Calculated properties

wurtzite AlN (space group P6₃mc, No. 186), Ta-on-Al substitution (TaAl), charge -1, spin 3/2, about Cs symmetry, nucleus: Al with 4 N at 1.85 to 1.91 Å, 5.25 Å from the atom with the most spin / HSE (remark: sensitive to the k-mesh; the isotropic part lacks core polarization) / aluminum-27 A-tensor principal value closest to zero 14.4 MHz / ²⁷Al principal hyperfine constant Aii (middle in magnitude) 14.6 MHz / aluminum-27 A-tensor principal value with the largest magnitude 16.6 MHz